Computed values

Formula  Symmetry  Case  Method  Remark  Result
Ca2FeWO6  Fm-3m  -  PBEsol+SOC  -  electronic density of states near the Fermi level (within about 0.2 eV) 0.184 states/eV per atom; largest single-site spin moment (m_max) 3.662 μ_B; maximum on-site orbital magnetic moment (absolute value) 0.079 μ_B
Ga2SSe  R3m  uniaxial strain ∥ [1-100]: +1%, transverse dimensions constant  rVV10  -  lowest zone-center optical phonon frequency (negative if imaginary) 20.70 cm^-1
MnNiRhSc  Pmmm  -  optB86b-vdW  doubtful: it includes the strain energy of another functional's geometry  ScMnRh2–ScMnNi2 mixing energy (P4/mmm endmembers as reference) -6.733 meV per atom
AlGa3Pd4  Im-3m  -  r2SCAN+rVV10  -  enthalpy of formation -0.7 eV atom⁻¹